DFT results

compound, space group, system, method, result
La8GeSe4S3, #166, "Br replacing Se (Br(Se)) (site 2 of 2), dopant: Br, 12.5%", GGA-PBEsol, density of electronic states g(E) within roughly 0.4 eV on either side of the Fermi level 0.507 states/eV per atom
Ti12C3ON2, #35, -, r²SCAN, density of electronic states g(E) within roughly 0.4 eV on either side of the Fermi level 0.506 states/eV per atom; VRH shear modulus G 125.3 GPa; Hill Young's modulus EH 311.5 GPa; Poisson's ratio (Voigt–Reuss–Hill average) 0.243; polycrystalline longitudinal sound velocity 8.800 km s⁻¹; aggregate shear-wave velocity VS 5.125 km s⁻¹
RhCu5, #155, "neutral Cu-site vacancy (V(Cu)) (next to 10 Cu and 2 Rh), cell size N_atoms = 24", GGA-PBEsol, density of electronic states g(E) within roughly 0.4 eV on either side of the Fermi level 0.568 states/eV per atom
SrNiO3, #62, -, r²SCAN, density of electronic states g(E) within roughly 0.4 eV on either side of the Fermi level 0.915 states/eV per atom